SrLa (P4/nmm) | MACE-MPA-0 (machine-learned potential) | volume 44.4 Å³/atom
CuGaSiSe4 (I-4) | DD-r2SCANH | computed lowest direct bandgap 2.779 eV
scheelite-type YVO4 (I41/a), +2% uniaxial strain along [001], other dimensions held | PBEsol | strain energy 3.040 meV atom⁻¹ | uniaxial stress (tension positive) 4.075 GPa
Li2Mg2SbAs (P4mm) | WC | computed lowest direct bandgap 0.760 eV
MgLuCu2 (Fm-3m) | TM | volume 16.7 Å³/atom
CoFeO3 (R3c), lattice parameters set to TiFeO3 values | PBEsol | average nearest-neighbor distance 1.966 angstrom | mean distance d_avg of the 6 nearest atoms from the Co site 1.986 angstrom
Fe2Pt2Al (C2/m) | vdW-DF-C09 | average DOS within approximately ±0.2 eV of the Fermi level 0.725 states/eV per atom | spin polarisation near the Fermi level -45.89 % | highest spin magnetic moment among all atomic sites 2.627 μB
strontium yttrium oxide (Cmcm) | PBEsol (remark: without LO-TO splitting) | maximum zone-center phonon frequency (no LO-TO splitting) 592 cm^-1
W3CuAl2 (P2/m), on the lattice of Ti3CuAl2 | r²SCAN | average DOS within approximately ±0.2 eV of the Fermi level 0.578 states/eV per atom | direction-averaged ωp 5.210 eV | direction-averaged ρλ 10.48 10⁻¹⁶ Ω m²
Li2CdSiSe2Te2 (Fmm2) | LDA (remark: doubtful) | electron band mass 0.23 m0
BaAg2SnS2Se2 (C2) | PET-OMat-S+D3(BJ) (machine-learned potential) (remark: without LO-TO splitting) | maximum zone-center phonon frequency (no LO-TO splitting) 328 cm^-1
BaIrNiAs2 (I-4m2) | AM05 | volume 20.2 Å³/atom